Simulation summary

Formula  Space group  Theory  Elastic constant C33 [GPa]  Elastic constant C44 [GPa]  Maximum local spin moment [Bohr magnetons]  Voigt-Reuss-Hill Poisson ratio ν_VRH  observed
MnCo2Ge  P4/mmm  DFT (PBEsol)  275.5  143.8  2.967  0.314  MnCo2Ge (L21, Fm-3m): ordered moment 3.6 μB (for Mn)